Simulation summary

We ran DFT (PBE) on ordered Hf0.5Ti0.5O2 in P21/m, no. 11 and found that its average distance d_avg from Hf to the 7 nearest atoms is 2.159 Å.